At the r2SCAN on r2SCAN+rVV10 geometries level, one He atom in Si40O40N18C10H14 model of amorphous SiOCN with 11 at.% hydrogen (remark: not checked against measurements; the glass is a bond-switching model) shows a median permeation barrier over 5 cells (highest point on the lowest-barrier path through the glass, relative to the free gas) of 0.26 eV and a median percolation barrier for diffusion through 5 glass cells, each measured from its deepest site of 0.26 eV.
According to CCSD(T)//ωB97X-D3(BJ), dissociative electron ionisation of an isolated YHCl2 molecule into YHCl⁺, atomic chlorine and 2 outgoing electrons (remark: not checked against measurements) has a 0 K thermochemical threshold energy of 11.80 eV.
According to optB88-vdW//rev-vdW-DF2, the dissociation step *CHNC(CH3)NC → *CH3C(N)NC + *CH on the (111) facet of Ir (remark: not checked against measurements) has a reaction energy with each species adsorbed separately of 0.11 eV.
According to transition-state theory on optB88-vdW//r2SCAN+rVV10, the reaction SiCl4 → SiCl3* + Cl* on amorphous Al2O3 with 7.2 OH/nm² (10 Pa gas pressure, 1.11 nm² cell) (remark: r2SCAN+rVV10 missed its lab check on sticking probabilities; a higher saddle may lie on the way; includes a surface proton's move; one patch of a glass that a learned potential made; other bonds change too; the slab has a lower form; with estimated vibrations) has a log10 of the forward rate constant from the adsorbed state (s⁻¹) at 250 °C of 10.6.
According to r2SCAN+rVV10, Sr-Sn co-doped wurtzite AlN with 4.17% Sr and 4.17% Sn on the cation sites (zero stress, single Al44Sr2Sn2N48 SQS, lowest-energy unconstrained switching path found, 48 f.u. reversed) has a cell volume per cation at the saddle point of 22.14 Å3, a saddle-point c/a ratio of 1.610 and a computed band gap E_g (at the transition state) of 2.87 eV.
At the PBEsol on rescaled r2SCAN geometries level, a suspended (112)-oriented film, 0.68 nm in thickness, of niobium arsenide (NbAs) (I41md) ([11-1] transport at 300 K, 6 atomic planes, top and bottom surfaces differ, upper one terminated by Nb) (remark: not checked against measurements; functionals differ widely on its moments) shows a conductance per unit width in the ballistic limit of 3.65 G₀/nm, a ballistic conductance per unit area of 0.420 ×10¹⁵ S/m², a per-area ballistic conductance ratio (G/A)/(G/A)_bulk of 12.9, a conductivity normalised by its bulk value at the same constant τ of 7.10 and a percentage of ballistic conductance carried by majority-spin electrons of 46 %.
At the HSE06 on r2SCAN+rVV10 geometries level, a free-standing (110) slab of tetragonal (P42/nmc) ZrO2 with 6 cation layers (planes indexed using lattice constants 3.6, 3.6, 5.2 Å, after adsorption of 3 H2O on each face of the 26 Å² cell) (remark: not checked against measurements; some molecules are loosely bound and turn easily; sensitive to the arrangement of H) shows an unsigned vacuum potential jump ΔV_vac between opposite faces of 0.00 eV and an ionization potential change ΔI compared with the bare slab (bulk valence band top to vacuum level, both faces averaged) of -1.92 eV.
At the HSE06 level, Zr_Mo point defect in suspended monolayer 2H-MoTe2 (remark: such sites, shapes and spins missed their lab check) shows a Bader charge of Zr for the defect in charge state -1 of 1.60 e, a total spin magnetisation (q = -2) of 0.0 μB, a nearest-neighbour Zr–Te distance in charge state -2 of 2.83 Å and a Bader charge of Zr for the defect in charge state -2 of 1.58 e.
According to r2SCAN+rVV10, the reaction HfCl4 → HfCl3* + Cl* (dissociative adsorption) on bare RuO2(110) facet (in-plane supercell area 1.18 nm²) (remark: this method missed its lab check on barriers; a higher saddle may lie on the way; r2SCAN+rVV10's magnetism here may be an artefact) has an activation barrier relative to the adsorbed state of 0.56 eV, a ΔE‡ measured from the infinitely separated reactants of -2.75 eV and a reverse barrier of 0.04 eV.
According to PBE0-D3(BJ)//ωB97X-D3(BJ), the gas-phase dissociation AlH3(NMe3) → AlH3 + NMe3 (remark: not checked against measurements) has a dissociation energy at 0 K of 1.37 eV.
At the r2SCAN+rVV10 level, the reaction [C6H5N]H* + Ru(EtCp)(dmpd) → [C6H5N]Ru(EtCp)* + Hdmpd (Ru(EtCp)(dmpd) = (2,4-dimethylpentadienyl)(ethylcyclopentadienyl)ruthenium) at a full inhibitor layer of aniline (bound by aniline → C6H6N* + ½ H2; 4.5 per nm²), less one molecule per cell, on bare (100) face of TiN (in-plane cell area 1.78 nm²) (remark: not checked against measurements; from a constrained structure, not a true saddle) shows a transition-state level, with the zero of energy at the separated reactants of 4.17 eV.
According to r2SCAN+rVV10//rev-vdW-DF2, the reaction AlH(Me-amd)* → Al(Me-amd)* + H* on Al-terminated RuAl(100) (Me-amd: N,N'-dimethylacetamidinate) (remark: the same calculation in rev-vdW-DF2 missed its lab check) has an activation barrier relative to the adsorbed reactant of 1.05 eV.
According to r2SCAN, an In atom (bonded to 4 O; to 5 O without the defect; 3.79 Å from the defect) at an O vacancy holding one H (charge +1; as H on metal; the missing O was bonded to 1 In, 1 Ga and 1 Zn; nearest metals Ga at 1.6 Å, Zn at 2.1 Å, In at 2.5 Å, Zn at 3.0 Å and In at 3.6 Å) in a-InGaZnO4 at a low density of 5.24 g/cm³ (remark: not checked against measurements; a learned potential made the glass; without the cell's charged background, about 0.2 eV higher per unit of positive charge; with the core hole its sign may differ) has an initial-state indium 1s core-electron binding energy minus its mean value in the film without defects of 0.33 eV and an initial-state In 1s core-level binding energy shift relative to the same atom in the defect-free structure of 0.31 eV.
At the HSE06 level, oxygen vacancy near the a-HfO2/a-In2O3 interface (4-coordinated site (all In) in amorphous In2O3, 6.5 Å away from interface 1) (remark: one site in one model) shows a total spin magnetization in charge state 0 of 0.00 μB and a shortest In-In distance across the vacancy in charge state 0 of 3.38 Å.
At the PBEsol ΔSCF on r2SCAN geometries level, Cl on S's site next to interstitial H in 2H-MoS2 (P63/mmc) (2H polytype, at the measured lattice, charge 0, atom: Cl with 2 Mo at 2.53 Å and 6 S at 2.85 to 3.26 Å, part of the defect) (remark: such values missed their lab check, which had only other elements) shows a Cl 2p XPS chemical shift vs. Cl on the S site (q = +1) of -1.80 eV.
At the RPBE//rev-vdW-DF2 level, HCN on the Al-terminated (110) surface of Al3Ta (remark: the same calculation in rev-vdW-DF2 missed its lab check on binding energies) shows a harmonic-oscillator adsorption free energy at 10 Pa, 200 °C of 0.67 eV, a harmonic-oscillator adsorption free energy at 10 Pa, 300 °C of 0.93 eV and a harmonic-oscillator adsorption free energy at 10 Pa, 400 °C of 1.19 eV.